We ran ωB97X-D3(BJ) on gaseous MoMeF5 (name: pentafluoro(methyl)molybdenum) and found that its largest angle subtended at Mo by two F atoms is 141 deg.